Computed values

CrF3O4Ta (Cc)
functional: r²SCAN
crystal density: 4.35 g/cm^3
E_hull (compound itself excluded from the hull): 39 meV/atom
cohesive energy: 5.43 eV atom⁻¹